DFT results

Q: What does DFT (r2SCAN) give for wurtzstannite Cu2CdGeS4?
A: The lattice thermal conductivity along the most conductive direction at room temperature (BTE, r2SCAN) is 4.86 W m⁻¹ K⁻¹.

Q: What does r2SCAN+rVV10 give for Ba8 Br1 P5 (I-4)?
A: The ρ_calc is 4.73 g/cm^3, the formation energy with respect to competing phases is -32 meV per atom and the cohesive energy is 4.10 eV/atom.
Experimentally, Ba1.6PBr0.2 (alloy, anti-Th3P4 type, I-43d) has a density of 4.68 g/cm³.

Q: What does r2SCAN with independent particles and HSE06's gap, where absorption reaches 1 per μm give for Cs2 Te2 (Pbam) (gap: HSE06, wavelength: 589, thickness: 500) (remark: by direct transitions alone, 0.43 eV above the indirect gap)?
A: The absorption onset (α = 1 μm⁻¹) is 2.30 eV.

Task: estimate the DFT (r2SCAN) result for Co1 Ge1 Sc1 (Pnma).
Answer: largest atom-resolved magnetic moment 0.98 Bohr magnetons, net magnetization 0.00 T, magnitude of the spin polarization at the Fermi level 0.00 % and energy advantage of parallel spin alignment over the best alternative arrangement -38 meV per magnetic atom

Task: estimate the r2SCAN+rVV10 result for Ag1 Ga1 Mg2 Te4 (I-42m).
Answer: electron density-of-states effective mass 0.30 m0, valence-band DOS effective mass 0.99 m0, closest approach in energy of the next band to the lowest conduction band in the vicinity of the CBM 0.82 eV, lightest principal electron mass 0.23 m0, maximum directional electron effective mass 0.28 m0 and magnitude of the exchange splitting of the conduction band edge 0.00 eV

Task: estimate the r2SCAN+rVV10 result for the (10-2) face of S6 Sb3 Y1 (P21/m).
Answer: E_surf 0.30 J m-2

Q: What does phonons at Γ and the response to a field (r2SCAN) give for Ba2 Sb2 Zn1 (Ibam)?
A: The DC dielectric constant specified in the AMSET settings is 19.1 and the effective polar phonon energy is 17 meV.

Q: What does r2SCAN, for the best-conducting or the mean polarisation give for La1 Pd5 (P6/mmm) (remark: above a zero of ε1 at 0.98 eV that is too damped to count)?
A: The lowest plasmon energy for the most conductive or the average polarisation is 7.77 eV.